First-principles data

crystal & symmetry & system & method & remark & result \\
\hline
Ca$_{3}$Cu$_{4}$ & R-3 & neutral nitrogen interstitial, 28-atom cell, Cu-rich & DFT (r2SCAN) & doubtful: it includes the strain energy of another functional's geometry & ΔE$_{f}$ -0.80 eV \\
Fe5Ni4Ir2Ga & P1 & - & DFT (PBEsol) & - & magnetization M 1.22 μB/atom \\
USb2O6 & C2/m & sheet, 2 layers & HISS & - & calculated E$_{gap}$ 3.86 eV \\
La$_{3}$Pt$_{2}$Ge$_{4}$ & C2/m & - & DFT (PBEsol) & - & average DOS within approximately ±0.4 eV of the Fermi level 0.523 states/eV per atom \\
Ti6CSb2 & Fm-3m & (101) surface, 9.6 Å film & HISS & doubtful: it includes the strain energy of another functional's geometry & surface energy γ 1.50 J/m² \\
InCrO$_{3}$ & R-3 & (10-11) slab, 8.6 Å film & DFT (r2SCAN) & - & ionization energy 5.16 eV \\
MgZn2S2Te & Imm2 & (100) surface, 10.0 Å film & MS0 & - & ionization energy 5.24 eV \\
MgCdS$_{2}$ & Pmc2$_{1}$ & neutral magnesium-on-cadmium antisite defect, 32-atom cell, from the pure elements & DFT (PBEsol) & - & ΔE$_{f}$ -1.56 eV \\